DFT results

Q: What does HSE06 on r²SCAN+rVV10 geometries give for α-PbO2-type TiO2 with 2 Al for Ti and 1 Mo for Ti in 16 formula units (lowest arrangement found, stress-free) (remark: the same calculation in r2SCAN+rVV10 missed its lab check; these methods wrongly put other TiO2 phases below rutile; the α-PbO2-type cell's phonons weren't tested)?
A: The ΔE_tot w.r.t. the rutile-type phase is 2.6 meV per formula unit.